Computed values

Task: estimate the r2SCAN meta-GGA result for PdSbAs (Pmn2_1, orthorhombic) (ε_biax = -0.8% in the (001) plane) (remark: without LO-TO splitting).
Answer: maximum zone-center phonon frequency (no LO-TO splitting) 226 cm-1

Q: What does PET-OMAD-S (machine-learned potential) give for KInS (Pnma, orthorhombic) (remark: without LO-TO splitting)?
A: The maximum zone-center phonon frequency (no LO-TO splitting) is 213 cm-1.